Computed values

amorphous Ge18As5Te40S37
functional: r²SCAN+rVV10
remark: a learned potential made the glass; the alloy has partly unmixed; its conductivities tend to be high
minimum thermal conductivity at 300 K (Cahill-Pohl model): 0.27 W m⁻¹ K⁻¹
glass-limit thermal conductivity from Cahill's formula for T ≫ ΘD: 0.27 W m⁻¹ K⁻¹
longitudinal sound velocity: 2.32 km/s
vT: 1.26 km/s

glassy calcium-zirconium-magnesium-phosphorus (59 at.% Ca, 20 at.% Zr, 16 at.% Mg and 5 at.% P)
functional: DFT (r2SCAN)
remark: a learned potential made the glass; the alloy has partly unmixed
Kubo–Greenwood electrical resistivity at 300 K: 143 μΩ·cm

Si-Al-La-Sr-O glass (cation ratio Si:Al:La:Sr = 50:21:17:12)
functional: r²SCAN+rVV10
remark: a learned potential made the glass; this method failed its lab check; its conductivities tend to be low
100 K thermal conductivity by the Allen-Feldman (AF) method: 0.378 W m⁻¹ K⁻¹
150 K thermal conductivity by the Allen-Feldman (AF) method: 0.513 W m⁻¹ K⁻¹
200 K thermal conductivity by the Allen-Feldman (AF) method: 0.608 W m⁻¹ K⁻¹
250 K thermal conductivity by the Allen-Feldman (AF) method: 0.676 W m⁻¹ K⁻¹
400 K thermal conductivity by the Allen-Feldman (AF) method: 0.796 W m⁻¹ K⁻¹
500 K thermal conductivity by the Allen-Feldman (AF) method: 0.838 W m⁻¹ K⁻¹

germanium-antimony-selenium-sulfur glass (5 at.% Ge, 27 at.% Sb, 18 at.% Se and 50 at.% S)
functional: r²SCAN+rVV10
remark: a learned potential made the glass
harmonic lattice specific heat CV at 500 K: 0.363 J/g·K
harmonic lattice specific heat CV at 600 K: 0.366 J/g·K